DFT results

Task: estimate the PET-OMat-S+D3(BJ) (machine-learned potential) result for GaAlO3 (Cm, #8) (ε_[001] = +1.6%, uniaxial).
Answer: average volume per atom 10.2 Å³/atom

Q: What does DFT-PBEsol give for In2Al3N5 (R3m)?
A: The average volume per atom is 12.4 Å³/atom.